Compound & Space group & Case & Functional & Remark & Electron effective mass [electron masses] \\
\hline
Ag$_{2}$SbAlTe$_{4}$ & No. 5 & - & HLE16 & doubtful & 3.09 \\
C$_{2}$I$_{4}$O$_{2}$Pt$_{2}$ & No. 15 & - & HSE06+D3(BJ) & doubtful & 1.68 \\
C$_{6}$H$_{6}$N$_{4}$O$_{2}$ & No. 2 & - & r2SCAN+D3(BJ) & doubtful & 2.66 \\
arsenic pentasulfide (As$_{2}$S$_{5}$) & No. 12 & - & TM & - & 0.33 \\
Ga8Te5Se3 & Pm & Pm order with 36% unlike pairs & AK13 & doubtful & 0.34 \\
Zn$_{4}$GaAlO$_{7}$ & No. 194 & - & mBJ & - & 0.42 \\
Mg$_{2}$Ga$_{2}$S$_{2}$Se$_{3}$ & No. 164 & - & r2SCAN+D3(BJ) & - & 0.17 \\
C$_{12}$H$_{8}$O$_{4}$S$_{4}$ & No. 20 & +2.4% biaxial strain parallel to (001), zero out-of-plane strain & rVV10 & - & 2.10 \\